Calculated properties

* kesterite Cu2ZnGeS4 [I-4]: r2SCAN meta-GGA ν (strongest Raman line) 341 cm-1, Raman efficiency of the most intense line above 50 cm⁻¹ 15666.4 10⁻⁹ per cm and steradian, Raman efficiency summed over all non-longitudinal modes above 50 cm⁻¹ 37584.7 10⁻⁹ per cm and steradian, contribution of the strongest Raman mode to the total peak area above 50 cm⁻¹ (without longitudinal optical modes) 42 %, ω_max(Γ) without LO-TO splitting 367 cm-1
* BaUO2Br5F [P1]: r2SCAN meta-GGA (remark: with a line 99% as strong at 61 cm⁻¹) ν (strongest Raman line) 53 cm-1
* I2Sn [No. 62]: r2SCAN+rVV10 ν (strongest Raman line) 127 cm-1, Raman efficiency of the most intense line above 50 cm⁻¹ 5654.2 10⁻⁹ per cm and steradian, Raman efficiency summed over all non-longitudinal modes above 50 cm⁻¹ 13104.7 10⁻⁹ per cm and steradian, contribution of the strongest Raman mode to the total peak area above 50 cm⁻¹ (without longitudinal optical modes) 43 %, ω_max(Γ) without LO-TO splitting 148 cm-1
* KCoClF3 [P4bm]: r2SCAN+rVV10 ν (strongest Raman line) 385 cm-1, Raman efficiency of the most intense line above 50 cm⁻¹ 617.6 10⁻⁹ per cm and steradian, Raman efficiency summed over all non-longitudinal modes above 50 cm⁻¹ 2258.0 10⁻⁹ per cm and steradian, contribution of the strongest Raman mode to the total peak area above 50 cm⁻¹ (without longitudinal optical modes) 27 %, ω_max(Γ) without LO-TO splitting 586 cm-1
* CsSbSn [No. 62]: r2SCAN+rVV10 ν (strongest Raman line) 208 cm-1, Raman efficiency of the most intense line above 50 cm⁻¹ 11366.5 10⁻⁹ per cm and steradian, Raman efficiency summed over all non-longitudinal modes above 50 cm⁻¹ 25946.4 10⁻⁹ per cm and steradian, fraction of the total integrated Raman intensity in the strongest peak 44 %, ω_max(Γ) without LO-TO splitting 211 cm-1
* Cs3SbSe4 [No. 161]: r2SCAN+rVV10 ν (strongest Raman line) 204 cm-1, Raman efficiency of the most intense line above 50 cm⁻¹ 1232.9 10⁻⁹ per cm and steradian, Raman efficiency summed over all non-longitudinal modes above 50 cm⁻¹ 2670.6 10⁻⁹ per cm and steradian, fraction of the total integrated Raman intensity in the strongest peak 46 %, ω_max(Γ) without LO-TO splitting 256 cm-1